Calculated properties

1. La5In3O [Fmmm], Zn substituting for In (9-fold site), 1 in 12: r²SCAN+rVV10 substitution energy 0.93 eV
2. PbF₃, (001) surface slab, about 9 Å thick, with Br for the outermost F: PBEsol theoretical band gap 2.01 eV
3. ZrTi2Sn2S10 [C2/m]: rVV10 shear modulus (Hill average) 19.45 GPa, Young's modulus (Hill average) 49.53 GPa, Poisson's ratio (Hill average) 0.273
4. Sc₃Rh [Pnma]: PET-OMat-S (machine-learned potential) bulk modulus 71 GPa
5. Zn₇S₆Se [R3m], neutral V_{S} (site 3 of 6), 42-atom cell, from the pure elements: PBEsol formation energy 3.75 eV
6. Ti2PdCu2Zn2 [R-3m]: SOGGA density of states within about 0.4 eV of the Fermi level 0.600 states/eV per atom, spin polarisation near the Fermi level 0.65 %, largest spin moment on one atom 0.434 μB
7. Zr₂Sn [I4/mcm]: r²SCAN density of states within about 0.2 eV of the Fermi level 0.411 states/eV per atom
8. Ca₂VO₄(010) [Pbam], 9.2 Å film: PET-OMat-S (machine-learned potential) surface energy 1.18 J/m²
9. FrKCl₂(112̄0) [R3̄m], 4.7 Å film: r²SCAN electron affinity 0.95 eV
10. Cd₄SiSe₆ [Cc], Sb_{Si}, 1 in 4: HSE06 (remark: doubtful: it includes the strain energy of another functional's geometry) substitution energy 2.25 eV
11. Zr₄CN₃ [P1̄], P_{C}, 1 in 4: r²SCAN substitution energy 1.36 eV
12. full-Heusler MnCo₂Al: PBEsol+DMFT largest lasting moment of a d shell in the paramagnet 3.190 μB, largest instantaneous moment of a d shell 3.422 μB
13. Pt5S4Se3Te3 [P1]: r²SCAN+D3(BJ) lattice constant a 3.754 Å, lattice constant b 6.447 Å, lattice constant c 13.96 Å
14. HfNiGe(100) [Pnma], 12.9 Å film: r²SCAN+rVV10 work function 4.71 eV
15. Sn₇Ge₂Si₇ [P2], neutral Sn_{Ge}, 32-atom cell, from the pure elements: PET-OMat-S (machine-learned potential) formation energy 0.08 eV
16. Ba2CdZnO2S2 [P3m1], (11-20) surface, 8.2 Å film: r²SCAN surface energy 0.52 J/m²
17. Ti₃Co₄Al [P4/mmm], Zn_{Al}, 1 in 4: PBEsol density of states within about 0.4 eV of the Fermi level 0.870 states/eV per atom, spin polarisation near the Fermi level 18.13 %, net spin moment of the cell 8.741 μB, largest spin moment on one atom 0.653 μB
18. Ta2PdAl3 [P63/mmc]: PBEsol density of states within about 0.4 eV of the Fermi level 0.392 states/eV per atom, shear modulus (Hill average) 111.0 GPa, Young's modulus (Hill average) 276.1 GPa, elastic constant C11 318.7 GPa, elastic constant C12 88.03 GPa, elastic constant C13 113.4 GPa
19. AgPbAsS3 [P21/c], (001) surface, 10.9 Å film: SCAN (remark: doubtful: it includes the strain energy of another functional's geometry) surface energy 0.30 J/m²
20. YbVO₄(110) [I4₁/amd], 4.9 Å film: r²SCAN (remark: doubtful; 4f levels left out) electron affinity 4.52 eV
21. Ca2GeS4 [P21], As substituting for S (site 3 of 4), 1 in 16: rev-vdW-DF2 net spin moment of the cell 0.999 μB, largest spin moment on one atom 0.334 μB
22. IrCoAl₂, (110) surface slab, about 10 Å thick, with Ge for the outermost Al: PBEsol work function 4.94 eV
23. K₂NaInBr₄ [P2/m], neutral V_{Na}, 32-atom cell: PBE0-1/3 (remark: doubtful: the run may have ended in a false, metastable or unconverged electronic or spin state) theoretical widest gap near the Fermi level 3.691 eV, theoretical gap between filled and empty levels 0.000 eV
24. SrPdIn [Pnma]: r²SCAN volume 25.0 Å³ per atom
25. YIr2O6 [P-31m]: HSE06 (remark: not the ground state) net magnetic moment 0.33 μB per atom
26. Na₄BeAlSi₄O₁₂Cl [I4̄], Cd_{Na}, 1 in 8: r²SCAN lattice constant a 8.644 Å, lattice constant c 8.903 Å, mean distance from the doped site to its 5 nearest neighbours 2.662 Å, change in volume per atom 0.879 %
27. Fr₄AuCl₃ [Cmmm], neutral V_{Fr} (next to 1 Au and 5 Cl), 32-atom cell: HSE06 theoretical widest gap near the Fermi level 3.489 eV, theoretical gap between filled and empty levels 0.000 eV, net spin moment of the cell 1 μB, largest spin moment on one atom 0.322 μB
28. Ca₂Pd₃Al₄Ge [P4̄m2], Si_{Al} (site 3 of 3), 25% Si: LAK density of states within about 0.4 eV of the Fermi level 0.421 states/eV per atom
29. InRhF6 [C2/m], sheet, 3 layers: HSE06+D3 mean distance to the nearest neighbour 1.986 Å, height between the outermost atoms 11.06 Å, mean spacing of the layers 4.265 Å
30. Mg₂Zr₂Zn, (001) surface slab, about 10 Å thick (on the ordered crystal's own axes), with In for the outermost Mg: HISS+SOC theoretical band gap 0.00 eV
31. α-HfSb₂(010), 18.7 Å film: HISS density of states within about 0.2 eV of the Fermi level 0.392 states/eV per atom
32. Sc₃Hf₅N₈ [R3̄m], neutral V_{N} (next to 4 Hf and 2 Sc), 32-atom cell: HSE06 density of states within about 0.4 eV of the Fermi level 0.195 states/eV per atom